With PET-OMAD-S (machine-learned potential), we obtain for ScHfIr2 (space group No. 139) an elastic tensor component C44 of 89.40 GPa, a Voigt-Reuss-Hill Poisson ratio ν_VRH of 0.333, a polycrystalline longitudinal sound velocity of 4.310 km s⁻¹, a S-wave velocity of the polycrystalline material of 2.157 km s⁻¹ and a Debye temperature derived from elastic moduli of 281.9 K.
With r²SCAN, we obtain for the (11-20) Co3Al4 surface (space group No. 160) (4.1 Å slab) a magnetic moment of 0.8 μ_B/atom.
With r2SCAN+rVV10, we obtain for the (010) surface of La2MnNiO6 (space group P21/c) (10.8 Å film) a conduction band minimum below the vacuum level of 4.4 eV.
With r2SCAN+SOC, we obtain for a Ga substitutional on Al in ZrRhAl2 (space group No. 123) (site fraction 1/16) a ΔE_sub of 0.3 eV.
With HSE, we obtain for the (110) Li2MgIn surface (space group No. 225) (11.7 Å slab) (remark: doubtful) a density of states within about 0.2 eV of the Fermi energy of 0.305 states/eV per atom.
With MS-B86bl, we obtain for the (10-10) FeGa2Al6 surface (space group No. 189) (6.1 Å slab) a vacuum work function of 4.1 eV.
Calculations on the (110) CaLa3Pt2 surface (space group No. 26) (13.0 Å slab) with HSE yield a vacuum work function of 2.6 eV.
Calculations on HfTaS2Te2 (space group No. 156) with rev-vdW-DF2 yield a density of states within about 0.4 eV of the Fermi energy of 0.446 states/eV per atom.